DFT results

hydroxylated (101) face of α-cristobalite SiO2 with 4.9 OH nm⁻² present as single silanols, band of the O-H stretch of hydrogen-bonded OH bonded to Hf and Si (one mode per cell) at the reacting site after the step O-H* + HfI4 → O-HfI3* + HI, slab model with a cell area of 1.6 nm² / r2SCAN+rVV10 (remark: such values missed their lab check in r2SCAN+rVV10; the product may have lower forms; rough for a hydrogen-bonded group) / ν_anh (Morse estimate): 3273 cm⁻¹